First-principles data

BePbF4 (Pnma, No. 62), pressure: 1 GPa; LDA; calculated energy band gap: 5.01 eV
V2S3Se (P3m1), on the lattice of Sn2S3Se; PBE+D3(BJ); total magnetic moment per atom: 0.38 μ_B/atom
WVO4 (Cmmm); vdW-DF2; total magnetic moment per atom: 0.38 μ_B/atom
Ca2YNbO6 (Cc, No. 9); GGA-PBE; mean atomic volume: 15.3 Å³/atom